{"compound": "SrCo2GeP", "space_group": "I4mm", "system": "(100) face, slab thickness = 7.5 Å", "method": "HLE17", "near-Fermi-level density of states (DOS, window half-width ≈ 0.2 eV) [states/eV per atom]": 0.618}